Compound  Space group  Case  Theory  Result
Co1 Cr1  #51  -  MACE-MPA-0 (machine-learned potential)  E$_{form}$ 0.1 eV per atom
Co1 Na2 O4 Sn1  #10  Pb on the Sn site, 1 in 4  GGA-PBEsol  substitutional energy 2.4 eV